Computed values

transition-state theory on HSE06-D3(BJ)//r2SCAN+rVV10 run on amorphous HfO2 with 6.7 OH per nm², reaction O-H* + Hf(NO3)4 → O-Hf(NO3)3* + HNO3 at a full inhibitor layer of butanethiol (bound by BuSH + OH* → C4H9S* + H2O; 3.3 per nm²), less one molecule per cell,, 1.19 nm² cell, gas at 10 Pa (remark: not checked against measurements; a higher saddle may lie on the way; an unconfirmed saddle; one patch of a glass that a learned potential made; with estimated vibrations) finished: log10 of the net rate per site in s⁻¹ at 150 °C, ignoring competing reactions = 4.1, log10 of the net rate per site in s⁻¹ at 250 °C, ignoring competing reactions = 4.0, log10 of the net rate per site in s⁻¹ at 350 °C, ignoring competing reactions = 4.0